Relaxed structures from a DFT study of an O vacancy near the interface of HfO2/SiO2 on Si(110)

They can include metastable forms and reference structures, such as a clean host or a free molecule. Learned potentials proposed many of the starting structures, and made any amorphous part.

A periodic cell (H4Hf34O129Si122, charge +1, net moment 1 μB), relaxed in r2SCAN:
289
Lattice="10.8885 0 0 0 11.549 0 -0.6497 0.8591 35.8661" pbc="T T T"
Si 2.399 5.843 0.164
Si 8.014 5.987 0.238
Si 6.7 7.958 0.24
Si 6.754 3.945 0.312
Si 1.184 7.9 0.315
Si 2.541 9.857 0.251
Si 7.9 10.016 0.317
Si 2.577 2.12 0.447
Si 1.22 0.214 0.545
Si 6.494 0.354 0.506
Si 8.093 2.033 0.496
Si 1.102 3.929 0.513
Si 3.924 5.947 2.068
Si 5.352 4.053 2.245
Si 9.329 5.962 2.24
Si 5.301 7.892 2.168
Si 3.886 9.786 2.215
Si 9.321 9.833 2.249
Si 10.717 7.898 2.269
Si 5.178 0.191 2.385
Si 10.752 0.154 2.432
Si 9.425 2.084 2.397
Si 3.928 2.165 2.351
Si 10.687 4.039 2.42
Si 2.585 5.968 4.098
Si 6.612 7.873 4.147
Si 6.634 0.168 4.229
Si 2.538 2.141 4.244
Si 7.978 2.102 4.239
Si 6.654 4.054 4.204
Si 8.003 5.977 4.183
Si 1.183 7.873 4.194
Si 2.56 9.776 4.184
Si 7.986 9.789 4.192
Si 1.24 0.169 4.282
Si 1.2 4.071 4.283
Si 5.272 0.18 6.137
Si 10.716 0.174 6.139
Si 3.927 2.118 6.137
Si 5.279 4.044 6.114
Si 3.907 5.96 6.079
Si 9.354 5.968 6.116
Si 5.275 7.871 6.085
Si 10.734 7.874 6.136
Si 3.929 9.793 6.112
Si 9.354 9.792 6.125
Si 9.362 2.111 6.158
Si 10.717 4.049 6.198
Si 6.631 4.033 8.043
Si 7.984 5.963 8.023
Si 6.607 7.869 8.02
Si 2.577 9.801 8.05
Si 7.97 9.79 8.046
Si 1.221 11.722 8.01
Si 2.567 2.111 8.056
Si 7.993 2.111 8.084
Si 1.203 4.03 8.121
Si 2.573 5.944 8.053
Si 1.221 7.882 8.051
Si 6.625 11.733 8.059
Si 10.692 11.709 9.849
Si 9.406 5.973 9.891
Si 5.246 7.865 9.948
Si 3.889 2.118 10.007
Si 9.395 2.099 9.993
Si 5.304 4.007 9.992
Si 3.913 5.913 10.017
Si -0.148 7.896 9.959
Si 3.907 9.803 10.014
Si 9.345 9.797 9.959
Si 5.26 11.733 9.978
Si -0.168 4.049 10.055
Si 1.131 11.71 11.724
Si 2.377 2.145 11.844
Si 6.845 3.996 11.801
Si 8.073 5.974 11.78
Si 6.695 7.86 11.787
Si 1.23 7.845 11.872
Si 2.514 9.815 11.945
Si 8.019 9.809 11.919
Si 6.641 11.743 11.873
Si 8.097 2.026 11.96
Si 2.546 5.927 11.974
Si 1.039 4.051 12.105
Si 5.365 4.068 13.53
Si 5.128 0.381 13.649
Si 3.828 2.304 13.61
Si 5.38 7.99 13.694
Si -0.104 11.673 13.675
Si 4.067 5.986 13.79
Si 9.265 5.973 13.78
Si -0.104 7.767 13.773
Si 9.474 9.679 13.808
Si 4.047 9.87 13.751
Si 9.264 1.872 14.054
Si 10.446 3.977 14.106
O 1.258 11.783 14.663
H 5.852 0.611 14.905
H 8.275 6.178 14.879
O 6.312 8.356 15.011
O 3.266 2.759 15.137
O 5.616 3.939 15.21
O 0.766 7.801 15.207
O 3.481 5.464 15.282
O 8.735 9.359 15.265
O 8.293 1.437 15.355
O 3.713 9.58 15.362
O 0.234 4.215 15.631
Si 4.081 4.022 15.829
Si 7.282 9.22 15.958
O 6.863 10.777 16.238
Si 1.255 11.506 16.24
O 0.371 10.162 16.437
Si 7.696 0.591 16.604
Si 0.81 8.611 16.591
Si 3.366 9.804 16.901
O 0.567 1.182 16.978
O 2.685 11.28 16.956
Si -0.168 4.486 17.153
O 9.306 5.295 17.321
O 2.292 8.627 17.262
O 4.021 3.931 17.426
O 7.266 8.416 17.363
O 6.693 1.548 17.503
O 8.86 11.653 17.631
O -0.239 8.019 17.658
O 0.975 5.32 17.946
O 10.435 3.159 18.031
O 4.502 9.791 18.064
Si 0.516 1.931 18.38
Si 8.56 5.588 18.696
O 6.964 5.748 18.715
Si 6.035 1.14 18.945
O 1.96 2.351 19.014
Hf 6.879 7.912 19.186
Si 10.408 7.959 19.232
Hf 3.67 3.789 19.34
O 8.964 7.124 19.272
Si 1.226 5.591 19.541
Hf 9.144 11.14 19.484
O -0.065 0.999 19.619
O 5.288 2.389 19.734
O 4.825 7.926 19.745
Si 4.248 9.496 19.659
O 2.808 5.59 19.769
O 7.267 0.626 19.949
O 7.701 9.599 19.873
O 8.805 4.58 19.969
O 0.62 7.045 19.961
O 10.314 9.408 19.959
O 2.76 9.827 20.149
O 0.503 4.453 20.431
O 4.975 4.867 20.601
O 5.248 10.198 20.725
Hf 6.936 4.666 20.841
Hf 1.648 1.472 21.061
O 3.047 2.961 21.11
O 6.734 6.721 21.07
Hf 4.494 6.714 21.509
O 9.043 11.32 21.521
Hf 6.929 10.794 21.626
O 3.22 12.069 21.804
Hf 10.099 4.642 21.939
Hf 4.611 2.183 22.049
O 3.079 8.006 22.049
O 0.743 11.217 21.978
O 6.445 3.111 22.083
O 9.567 7.467 22.102
Hf 10.021 9.454 22.227
Hf 2.505 10.027 22.158
O 8.103 5.093 22.511
O 7.824 9.243 22.614
O 5.685 12.061 22.629
O 9.458 2.892 22.73
O 1.037 2.19 22.802
O 3.37 5.614 22.828
Hf 7.768 7.187 22.869
O 0.503 5.531 23.011
O 0.953 8.804 22.959
O 5.624 7.456 23.132
Hf 10.167 0.893 23.232
Hf 1.757 6.99 23.482
O 3.773 2.943 23.736
Hf 7.599 2.894 23.8
O 3.791 10.054 23.779
O 8.247 0.971 23.895
O 9.823 10.515 23.888
O 5.981 4.727 24.453
Hf 4.015 4.904 24.583
O 6.296 10.151 24.617
Hf 4.979 11.701 24.59
Hf 4.878 8.533 24.672
O 6.055 1.902 24.8
Hf 1.913 2.33 24.762
O 8.348 6.745 24.773
O 3.334 7.154 24.84
O 0.2 1.181 25.004
O 3.142 0.809 25.257
O 2.088 4.31 25.293
O 0.69 6.827 25.362
Hf 8.292 10.561 25.406
O 7.96 3.54 25.67
Hf 7.15 5.47 26.045
O 5.864 7.108 26.018
O 9.722 9.232 25.994
Hf 9.809 7.357 26.148
O 8.89 12.048 26.481
O 4.528 9.275 26.63
O 5.283 11.835 26.645
O 3.888 5.456 26.676
Hf 6.426 2.364 26.765
Hf 1.74 5.71 26.849
O 1.6 2.068 26.891
O 7.374 9.85 27.054
Hf -0.094 12.086 27.058
O 4.393 2.6 27.183
Hf 3.261 0.816 27.431
O 6.225 4.301 27.42
O 8.576 6.167 27.351
O 1.749 10.862 27.386
Hf 4.474 7.373 27.502
O 0.139 4.674 27.575
O 2.464 7.583 27.623
O -0.086 7.407 27.982
Hf 5.764 10.238 27.964
Hf 1.126 9.066 28.282
Hf 4.389 4.202 28.446
O 6.796 1.671 28.537
O -0.428 1.763 28.495
O 2.452 4.581 28.497
O -0.512 10.46 28.455
Hf 1.033 3.056 28.723
Hf 9.765 5.672 29.003
O 5.396 8.524 28.963
O 4.304 11.464 29.024
O 4.899 6.078 29.054
O 2.641 1.853 29.266
O 8.001 11.297 29.616
O 8.248 4.627 29.745
Si 9.469 10.631 29.803
Si 7.299 1.169 29.979
O 0.186 4.348 30.139
O 1.726 8.988 30.089
O 4.696 3.307 30.31
O 9.137 9.153 30.257
Hf 4.103 1.158 30.622
O 8.345 2.193 30.628
O 9.757 6.757 30.647
Hf 5.359 7.215 30.677
O -0.518 11.457 30.85
O 6.028 0.915 30.934
Si 8.171 3.74 31.091
O 7.228 7.502 31.082
Si 8.783 7.907 31.204
O 3.986 8.41 31.369
Si 2.39 8.478 31.501
O 0.414 2.293 31.595
Si 0.053 3.881 31.711
Si 5.19 4.039 31.729
O 4.822 5.586 31.732
O 6.787 3.891 31.899
O 1.806 7.015 31.874
Si -0.244 0.878 32.101
O 9.393 4.076 32.122
O 3.278 11.748 32.109
O 1.114 4.638 32.658
O 9.037 8.387 32.724
O 1.984 9.481 32.686
O 4.409 3.058 32.786
O 9.266 1.106 32.905
Si 2.264 11.008 33.137
O 0.842 11.761 33.073
Si 1.291 6.186 33.159
O -0.183 6.625 33.621
Si 9.591 7.694 34.059
Si 4.342 3.025 34.427
O 2.275 6.408 34.446
Si 8.957 1.139 34.486
O 2.739 10.949 34.692
O 8.411 6.902 34.828
O 8.137 2.48 34.897
O 2.796 3.04 34.895
O 5.109 4.381 34.906
H 5.141 8.795 34.919
O 8.18 11.314 34.877
O 5.027 1.659 34.977
O -0.619 8.833 34.984
O -0.504 1.245 35.196
H -0.493 4.621 35.237

A periodic cell (H4Hf34O129Si122), relaxed in r2SCAN:
289
Lattice="10.8885 0 0 0 11.549 0 -0.6497 0.8591 35.8661" pbc="T T T"
Si 2.368 5.886 0.158
Si 6.681 7.95 0.215
Si 2.534 9.873 0.239
Si 6.735 3.955 0.32
Si 8.006 5.981 0.265
Si 1.14 7.938 0.315
Si 7.86 10.027 0.26
Si 6.453 0.372 0.449
Si 8.073 2.029 0.444
Si 2.543 2.15 0.405
Si 1.2 0.229 0.512
Si 1.069 3.963 0.479
Si 3.884 5.955 2.064
Si 5.309 4.052 2.237
Si 5.271 7.892 2.151
Si 3.853 9.788 2.208
Si 9.271 9.845 2.215
Si 5.143 0.199 2.344
Si 3.879 2.167 2.324
Si 9.294 5.967 2.263
Si 10.671 7.912 2.266
Si 10.721 0.155 2.401
Si 9.389 2.082 2.364
Si 10.652 4.04 2.394
Si 2.533 5.963 4.089
Si 6.562 7.87 4.142
Si 6.582 0.169 4.203
Si 2.486 2.131 4.221
Si 7.934 2.098 4.214
Si 6.601 4.046 4.195
Si 7.949 5.971 4.185
Si 1.132 7.872 4.189
Si 2.515 9.772 4.169
Si 7.934 9.79 4.165
Si 1.186 0.16 4.268
Si 1.149 4.061 4.268
Si 5.216 0.169 6.115
Si 10.65 0.159 6.123
Si 3.863 2.101 6.12
Si 9.298 2.097 6.15
Si 5.216 4.026 6.098
Si 3.845 5.944 6.075
Si 9.29 5.953 6.112
Si 5.215 7.856 6.084
Si 10.669 7.861 6.123
Si 3.872 9.781 6.095
Si 9.285 9.778 6.108
Si 10.656 4.034 6.185
Si 2.488 2.086 8.033
Si 6.556 4.006 8.028
Si 2.499 5.921 8.048
Si 7.911 5.937 8.011
Si 6.532 7.843 8.034
Si 1.147 7.859 8.038
Si 2.502 9.778 8.015
Si 7.896 9.766 8.033
Si 1.142 11.699 7.999
Si 6.554 11.712 8.047
Si 7.925 2.088 8.085
Si 1.126 4.004 8.118
Si 10.611 11.676 9.842
Si 9.331 5.937 9.872
Si 10.661 7.861 9.945
Si 9.264 9.765 9.948
Si 3.788 2.083 9.99
Si 9.307 2.06 10.017
Si 5.207 3.967 9.96
Si 3.827 5.882 10.022
Si 5.161 7.837 9.973
Si 3.818 9.773 9.971
Si 5.169 11.704 9.956
Si 10.64 4.01 10.06
Si 6.752 3.941 11.748
Si 7.962 5.925 11.729
Si 1.018 11.674 11.737
Si 2.273 2.103 11.832
Si 6.614 7.825 11.822
Si 1.139 7.8 11.863
Si 2.418 9.774 11.883
Si 7.926 9.779 11.902
Si 6.526 11.693 11.864
Si 7.989 1.97 11.993
Si 2.459 5.885 11.986
Si 0.936 4.009 12.127
Si 5.276 4.013 13.469
Si 3.744 2.243 13.579
Si 5.013 11.849 13.649
Si 9.12 5.916 13.729
Si 10.628 7.707 13.721
Si 3.939 9.775 13.675
Si -0.241 11.653 13.695
Si 4.003 5.939 13.792
Si 5.341 7.936 13.773
Si 9.354 9.638 13.802
Si 9.099 1.823 14.147
Si 10.287 3.93 14.122
O 1.135 11.818 14.652
H 8.135 6.146 14.828
H 5.754 0.529 14.894
O 3.204 2.707 15.104
O 5.573 3.858 15.133
O 0.506 7.678 15.201
O 6.166 8.288 15.171
O 8.617 9.239 15.235
O 3.347 9.392 15.176
O 3.445 5.394 15.278
O 8.18 1.425 15.506
O 0.014 4.208 15.65
Si 4.057 3.945 15.801
Si 7.214 9.169 16.047
O 6.803 10.738 16.192
Si 1.153 11.448 16.216
O 0.235 10.117 16.301
Si 0.578 8.552 16.543
Si 7.597 0.502 16.733
Si 3.154 9.594 16.746
O 2.586 11.119 16.888
O 0.505 1.097 17.027
Si 10.522 4.476 17.185
O 2.058 8.488 17.19
O 4.066 3.821 17.381
O 9.105 5.241 17.433
O 7.32 8.557 17.532
O 6.521 1.27 17.716
O 10.451 8.096 17.687
O 8.766 11.547 17.742
O 4.356 9.435 17.788
O 0.761 5.376 17.898
O 10.347 3.114 18.036
Si 0.466 1.919 18.391
Si 8.489 5.642 18.859
O 6.92 5.916 18.859
O 1.917 2.368 18.977
Si 6.08 0.963 19.254
Hf 3.704 3.849 19.303
Si 10.422 8.002 19.284
O 9.017 7.151 19.402
Hf 7.008 8.062 19.423
Si 4.35 9.769 19.384
Si 1.174 5.606 19.463
O 2.757 5.566 19.494
O 5.221 11.14 19.478
Hf 9.109 11.16 19.637
O -0.092 1.025 19.665
O 5.19 2.222 19.806
O 0.706 7.109 19.913
O 5.108 8.453 20.035
O 10.342 9.44 20.033
O 7.404 0.735 20.207
O 8.769 4.689 20.156
O 2.964 9.902 20.174
O 7.709 9.713 20.34
O 0.492 4.507 20.428
O 4.952 4.982 20.473
Hf 1.665 1.577 21.017
O 3.019 3.091 21.078
Hf 6.826 4.801 21.064
O 6.923 6.899 21.174
O 3.251 0.613 21.658
Hf 4.72 6.795 21.693
O 9.286 11.334 21.663
Hf 4.629 2.249 21.924
Hf 10.111 4.653 21.981
O 0.855 11.314 22.019
O 6.469 3.11 22.128
Hf 2.563 10.142 22.136
O 9.558 7.533 22.16
Hf 7.304 11.075 22.293
Hf 10.144 9.466 22.355
O 5.595 0.559 22.538
O 3.468 8.268 22.554
O 8.178 5.074 22.709
O 1.098 2.281 22.796
O 9.507 2.91 22.844
O 3.32 5.745 22.766
O 1.083 8.76 22.846
O 0.496 5.625 23.028
Hf 7.854 7.158 23.073
O 5.886 7.819 23.207
O 8.167 9.381 23.183
Hf 10.316 0.943 23.267
O 8.173 0.836 23.597
Hf 1.837 6.979 23.567
O 3.908 2.992 23.704
O 3.662 10.425 23.819
Hf 7.653 3.057 23.858
O 10.183 10.648 24.042
Hf 4.273 4.975 24.427
Hf 4.673 8.769 24.418
O 6.269 10.39 24.386
O 6.218 4.557 24.636
Hf 4.925 11.949 24.557
Hf 1.957 2.525 24.732
O 6.24 1.907 24.875
O 8.572 6.514 24.893
O 3.523 7.122 24.949
O 0.22 1.449 25.051
O 2.241 4.486 25.155
O 3.117 1.007 25.269
Hf 8.335 10.435 25.299
O 0.861 6.887 25.427
O 8.171 3.411 25.773
O 9.657 9.067 25.903
O 6.126 6.98 26.063
Hf 7.322 5.385 26.215
Hf 9.943 7.25 26.24
O 8.938 12.019 26.306
O 4.636 9.28 26.438
O 4.1 5.361 26.632
O 5.173 11.819 26.569
Hf 6.628 2.247 26.834
Hf 1.984 5.715 26.819
O 1.703 2.26 26.881
O 7.377 9.915 26.956
Hf -0.094 12.165 26.994
O 4.589 2.555 27.309
Hf 4.635 7.397 27.301
O 1.766 10.942 27.307
Hf 3.256 0.903 27.416
O 8.698 6.169 27.509
O 6.507 4.114 27.615
O 0.288 4.847 27.6
O 2.572 7.586 27.593
Hf 5.773 10.342 27.863
O -0.053 7.56 28.111
Hf 1.256 9.102 28.264
O 6.864 1.064 28.433
O -0.406 1.889 28.386
Hf 4.568 4.241 28.422
O -0.437 10.52 28.441
O 2.606 4.596 28.502
Hf 1.117 3.136 28.682
O 5.368 8.616 28.831
O 5.127 6.14 28.905
O 4.261 11.472 28.999
Hf 9.904 5.743 29.112
O 2.624 1.871 29.294
O 8.358 4.689 29.807
Si 9.735 10.669 29.897
O 8.196 11.151 29.942
Si 7.358 0.985 29.987
O 1.904 9.052 30.061
O 0.275 4.334 30.189
O 4.789 3.288 30.289
O 8.306 2.194 30.448
Hf 5.526 7.311 30.5
O 9.718 9.215 30.532
Hf 4.123 1.163 30.582
O 9.844 6.75 30.804
O 7.397 7.795 30.758
O -0.228 11.652 30.779
O 6.049 0.852 30.91
Si 8.225 3.698 31.061
Si 8.925 7.998 31.225
O 4.133 8.392 31.339
Si 2.541 8.507 31.465
O 5.055 5.641 31.572
Si 5.287 4.069 31.677
O 0.588 2.344 31.807
Si 0.125 3.895 31.766
O 6.861 3.81 31.917
O 1.9 7.066 31.861
O 9.442 3.964 32.124
O 3.316 11.831 32.144
Si -0.107 0.915 32.156
O 1.121 4.738 32.708
O 2.151 9.497 32.672
O 4.415 3.195 32.763
O 8.848 8.339 32.808
O 9.323 1.073 32.853
Si 1.326 6.29 33.149
Si 2.35 11.02 33.158
O 0.884 11.698 33.16
O -0.138 6.768 33.606
Si 9.557 7.716 34.096
Si 8.941 1.135 34.425
Si 4.321 3.1 34.389
O 2.291 6.493 34.459
O 2.804 10.94 34.726
O 8.112 2.475 34.84
O 8.142 11.321 34.819
O 4.998 1.72 34.93
O 2.774 3.088 34.863
O 5.074 4.443 34.92
O 8.474 6.838 34.918
H 5.114 8.754 34.903
O 10.199 8.891 35.01
O -0.546 1.248 35.185
H -0.525 4.662 35.203

A periodic cell (H4Hf34O129Si122, charge +2), relaxed in HSE06:
289
Lattice="10.8885 0 0 0 11.549 0 -0.6497 0.8591 35.8661" pbc="T T T"
Si 2.361 5.852 0.218
Si 6.658 7.937 0.248
Si 6.724 3.931 0.321
Si 7.982 5.973 0.252
Si 2.519 9.843 0.282
Si 7.855 9.998 0.31
Si 2.546 2.11 0.434
Si 1.143 7.9 0.357
Si 6.457 0.338 0.507
Si 8.058 2.013 0.51
Si 1.074 3.922 0.519
Si 1.195 0.197 0.568
Si 3.882 5.928 2.099
Si 5.301 4.027 2.241
Si 9.287 5.939 2.248
Si 5.259 7.867 2.177
Si 3.852 9.762 2.234
Si 9.27 9.82 2.246
Si 10.657 7.885 2.287
Si 10.707 0.136 2.44
Si 5.131 0.173 2.383
Si 3.876 2.142 2.351
Si 9.38 2.063 2.413
Si 10.644 4.016 2.42
Si 2.522 5.94 4.11
Si 6.577 0.144 4.23
Si 2.477 2.111 4.241
Si 7.919 2.076 4.246
Si 6.594 4.024 4.199
Si 7.944 5.945 4.177
Si 1.124 7.846 4.203
Si 6.56 7.844 4.15
Si 2.501 9.748 4.181
Si 7.925 9.765 4.183
Si 1.183 0.14 4.291
Si 1.142 4.04 4.289
Si 3.859 2.08 6.133
Si 5.205 4.007 6.099
Si 3.838 5.923 6.085
Si 9.284 5.929 6.107
Si 5.207 7.832 6.079
Si 10.658 7.837 6.129
Si 3.865 9.756 6.098
Si 9.283 9.757 6.114
Si 5.203 11.694 6.13
Si 10.64 11.689 6.133
Si 9.29 2.075 6.166
Si 10.644 4.011 6.195
Si 2.483 2.068 8.044
Si 6.546 3.987 8.025
Si 2.487 5.898 8.05
Si 7.901 5.912 8.003
Si 1.139 7.836 8.038
Si 6.529 7.823 8.014
Si 7.889 9.747 8.027
Si 2.49 9.756 8.011
Si 1.142 11.682 7.996
Si 7.907 2.069 8.085
Si 1.121 3.981 8.117
Si 6.545 11.69 8.055
Si 10.601 11.67 9.825
Si 9.326 5.905 9.86
Si 5.148 7.816 9.929
Si 10.645 7.832 9.935
Si 9.267 9.75 9.928
Si 9.291 2.042 10.004
Si 3.788 2.068 9.999
Si 5.199 3.952 9.957
Si 3.82 5.862 10.013
Si 3.805 9.754 9.963
Si 5.153 11.686 9.955
Si 10.638 3.981 10.05
Si 6.74 3.928 11.745
Si 7.966 5.899 11.721
Si 6.621 7.802 11.744
Si 1.01 11.688 11.713
Si 1.127 7.764 11.844
Si 2.355 9.758 11.838
Si 2.314 2.085 11.872
Si 7.906 9.772 11.854
Si 6.5 11.673 11.865
Si 7.965 1.954 11.969
Si 2.46 5.859 11.981
Si 0.952 3.981 12.103
Si 5.299 3.993 13.5
Si 5.292 7.939 13.629
Si 3.857 9.733 13.609
Si 3.785 2.215 13.651
Si 9.128 5.897 13.723
Si 10.605 7.709 13.687
Si 9.354 9.649 13.719
Si 10.634 11.67 13.657
Si 4.997 11.77 13.668
Si 4.01 5.911 13.78
Si 9.079 1.834 14.102
Si 10.328 3.918 14.081
O 1.122 11.877 14.614
H 8.145 6.11 14.827
H 5.751 11.809 14.93
O 6.137 8.453 14.957
O 3.332 9.279 15.135
O 3.27 2.703 15.186
O 5.614 3.889 15.173
O 0.431 7.744 15.201
O 8.631 9.273 15.172
O 3.48 5.407 15.301
O 8.117 1.43 15.442
O 0.15 4.167 15.59
Si 4.104 3.974 15.83
Si 7.211 9.151 15.916
Si 1.215 11.501 16.162
O 0.23 10.224 16.296
O 6.917 10.688 16.381
Si 0.508 8.649 16.507
Si 7.639 0.554 16.729
Si 3.132 9.549 16.686
O 2.655 11.103 16.778
O 0.706 1.164 17.047
Si -0.153 4.471 17.119
O 7.19 8.214 17.239
O 1.974 8.531 17.185
O 4.105 3.895 17.439
O 9.328 5.274 17.356
O 6.54 1.281 17.744
O 10.338 8.258 17.659
O 8.899 11.834 17.716
O 0.994 5.358 17.845
O 4.293 9.376 17.789
O 10.524 3.167 18.051
Si 0.598 1.942 18.414
Si 8.622 5.558 18.743
O 7.025 5.714 18.771
O 2.032 2.42 19.058
Hf 6.989 7.955 19.12
Si 10.388 8.041 19.23
Si 6.086 0.927 19.257
Hf 3.717 3.812 19.333
Si 1.281 5.712 19.408
O 9.026 7.082 19.364
Si 4.323 9.776 19.359
O 5.182 11.143 19.434
O 7.85 9.622 19.523
Hf 9.086 11.173 19.534
O 2.857 5.621 19.647
O 0.074 1.034 19.684
O 0.766 7.215 19.748
O 5.229 2.207 19.864
O 8.838 4.559 20.023
O 5.121 8.441 19.988
O 10.351 9.41 20.113
O 7.38 0.637 20.241
O 2.986 9.985 20.219
O 0.494 4.719 20.405
O 5.013 4.961 20.558
Hf 6.971 4.729 20.824
Hf 1.747 1.516 21.056
O 6.782 6.76 21.084
O 3.095 3.028 21.164
Hf 4.624 6.853 21.499
O 9.346 11.401 21.563
O 3.302 0.559 21.82
Hf 4.688 2.185 22.008
Hf 10.208 4.966 21.979
O 6.47 3.19 22.084
O 3.156 8.074 22.079
O 0.865 11.228 22.135
O 9.738 7.284 22.157
Hf 10.18 9.458 22.244
Hf 2.631 10.103 22.204
O 8.048 9.193 22.394
Hf 7.522 11.2 22.534
O 8.102 5.135 22.567
O 5.698 12.062 22.661
O 1.152 2.197 22.836
O 9.661 3.171 22.898
O 3.613 5.732 22.896
Hf 7.851 7.228 22.86
O 0.798 5.551 23.021
O 5.752 7.594 23.131
O 1.045 8.855 23.078
Hf 10.303 1.053 23.231
O 8.255 1.243 23.505
Hf 1.919 7.055 23.531
O 3.873 2.964 23.781
Hf 7.699 3.227 23.758
O 3.983 10.143 23.795
O 9.527 10.645 23.837
O 6.125 4.796 24.47
O 6.68 10.398 24.473
Hf 4.143 4.864 24.594
Hf 4.963 8.579 24.689
Hf 5.103 11.834 24.673
O 6.224 1.988 24.812
Hf 2.016 2.366 24.79
O 8.439 6.891 24.806
O 3.459 7.315 24.898
O 0.299 1.177 25.02
O 3.263 0.866 25.324
O 2.208 4.331 25.322
O 0.81 6.803 25.393
O 8.078 3.656 25.697
Hf 8.465 10.435 25.694
O 5.96 7.186 26.037
O 10.051 9.269 26.048
Hf 7.249 5.57 26.101
Hf 9.966 7.361 26.176
O 8.989 12.097 26.454
O 4.689 9.378 26.61
O 3.988 5.507 26.671
O 5.474 11.881 26.686
Hf 6.58 2.442 26.779
O 1.685 2.107 26.923
Hf 1.85 5.715 26.893
Hf 0.037 12.149 27.099
O 4.525 2.642 27.215
O 7.475 9.707 27.213
O 6.325 4.375 27.43
O 8.704 6.208 27.361
O 1.83 10.935 27.439
Hf 3.361 0.89 27.497
Hf 4.532 7.444 27.5
O 0.244 4.71 27.627
O 2.535 7.636 27.614
O 0.005 7.427 28.018
Hf 5.839 10.291 28.047
Hf 1.177 9.113 28.299
O -0.341 1.831 28.507
Hf 4.514 4.255 28.472
O 2.567 4.592 28.515
O -0.452 10.53 28.485
O 6.922 1.774 28.561
Hf 1.114 3.113 28.79
O 4.976 6.155 29.04
O 5.342 8.611 28.994
Hf 9.84 5.709 29.062
O 4.399 11.525 29.056
O 2.72 1.882 29.304
O 8.064 11.358 29.619
O 8.315 4.662 29.771
Si 9.538 10.704 29.845
Si 7.375 1.235 30.005
O 1.776 8.995 30.09
O 0.259 4.407 30.187
O 4.771 3.353 30.325
O 9.218 9.235 30.32
Hf 4.17 1.214 30.699
O 8.407 2.246 30.679
O 9.76 6.828 30.655
Hf 5.374 7.265 30.709
O 6.097 0.957 30.937
O -0.455 11.545 30.869
O 7.242 7.614 31.028
Si 8.222 3.793 31.128
Si 8.798 7.981 31.228
O 4.001 8.438 31.413
Si 2.406 8.516 31.532
O 0.439 2.356 31.632
O 4.865 5.619 31.731
Si 0.098 3.94 31.764
Si 5.237 4.075 31.76
O 6.833 3.946 31.92
O 1.812 7.068 31.921
O 9.438 4.149 32.149
Si -0.209 0.938 32.151
O 3.34 11.783 32.157
O 1.156 4.692 32.701
O 1.981 9.555 32.666
O 4.436 3.064 32.772
O 9.001 8.398 32.762
O 9.287 1.119 32.93
O 0.903 11.845 33.095
Si 1.293 6.243 33.211
Si 2.298 11.052 33.175
O -0.2 6.65 33.624
Si 9.564 7.697 34.094
Si 4.331 3.02 34.432
Si 8.93 1.114 34.509
O 2.259 6.469 34.497
O 2.735 10.934 34.728
O 8.384 6.895 34.842
O 8.128 2.462 34.922
O 2.785 3.034 34.886
O 5.1 4.375 34.891
H 5.107 8.764 34.922
O 8.117 11.301 34.854
O 5.01 1.653 34.966
O 10.245 8.83 35.011
O -0.539 1.166 35.225
H -0.512 4.636 35.235
